Calculated properties

Calculations on orthorhombic lead cadmium sulfide (Pb2CdS3) (Immm) (under biaxial strain of +4.5% in the (001) plane) with SG4 yield an average volume per atom of 24.9 Å^3/atom.

Calculations on tetragonal intermetallic Ti3Au2In (P4/mmm) with DFT-PBEsol yield an average volume per atom of 17.0 Å^3/atom.

With DFT-PBEsol, we obtain for tetragonal intermetallic Ti4IrZn (P4/mmm) an average volume per atom of 15.3 Å^3/atom.

Calculations on trigonal CaMg2Sb2O8 (P-3) with DFT-r2SCAN yield an average volume per atom of 16.1 Å^3/atom.

With Tersoff (force field), we obtain for orthorhombic GeSi2 (Imma) (at 2 GPa) an average volume per atom of 20.4 Å^3/atom.

Calculations on tetragonal copper titanium arsenide (CuTi2As3) (P-4m2) with DFT-PBEsol yield an average volume per atom of 15.6 Å^3/atom.

Calculations on AgSeO3 (P21/m) with DFT-PBEsol yield an average volume per atom of 12.2 Å^3/atom.

With MACE-MPA-0 (machine-learned potential), we obtain for tetragonal intermetallic NiAgAl4 (P4/mmm) an average volume per atom of 17.0 Å^3/atom.